crystal & case & method & remark & result \\
\hline
an isolated pair of neutral Na and Cr atoms & lowest electronic state found, relative to the separate atoms & scalar-relativistic MP2 & not checked against measurements & interaction energy (1.6 Å apart) 5.166 eV; interaction energy (1.8 Å apart) 2.509 eV \\
gaseous ZrCpF & name: (cyclopentadienyl)fluorozirconium & ωB97M-V without VV10//ωB97X-D3(BJ) & - & dipole moment 2.63 D \\
(Li, Nb)-codoped w-GaN with Li on 16.7% and Nb on 16.7% of cation sites & zero stress, one Ga$_{32}$Li$_{8}$Nb$_{8}$N$_{48}$ special quasirandom structure (SQS) & r²SCAN & not checked against measurements; the gap is narrow, which makes responses unsure & electromechanical coupling kt² 2.4 % \\
Al(N(CH$_{3}$)$_{2}$)(C$_{2}$H$_{5}$) fragment on the aluminum-terminated Al$_{3}$Ta(110) surface & - & RPBE//rev-vdW-DF2 & the same calculation in rev-vdW-DF2 missed its lab check & formation energy (against Al(s), CH4(g), NH3(g) and H2(g)) 3.07 eV \\
amorphous InGaZnO4 & O atom (bonded to 3 In and 1 Ga; 2.78 Å from the defect) at interstitial H (charge +1; as a hydroxyl; nearest metals In at 2.6 Å, In at 2.6 Å, In at 2.8 Å, Ga at 3.3 Å and In at 3.3 Å) & LAK on r²SCAN geometries & such values missed their lab check; a learned potential made the glass & quadrupole coupling C_Q of ¹⁷O 1.86 MHz \\
the gas-phase dissociative ionization e⁻ + TiCpH3 → TiCpH2⁺ (rearranged) + H + 2 e⁻ & - & CCSD(T)//ωB97X-D3(BJ) & not checked against measurements; some of this molecule's thresholds have a large triples correction & thermochemical threshold energy at 0 K 8.99 eV \\
Cu on an Al site at the Σ9 (221)[1-10] symmetric tilt grain boundary of CsCl-structured NiAl & areal solute density 1/0.74 nm⁻² & r²SCAN & not checked against measurements & segregation energy from a substitutional site in bulk NiAl (negative if bound) (most stable site) -0.12 eV \\
silicon (100) surface, 2×1 dimer reconstruction, with one hydrogen atom on each dimer atom & reaction Si-H* + Ru(cymene)(chd) → Si-Ru(chd)(cymene·H)* (Ru(cymene)(chd) = (1,3-cyclohexadiene)(p-cymene)ruthenium), in-plane cell area 1.18 nm² & r²SCAN+rVV10 & this method missed its lab check on barriers; a higher saddle may lie on the way; a lower path may exist & transition-state energy (relative to the separated reactants) 0.33 eV \\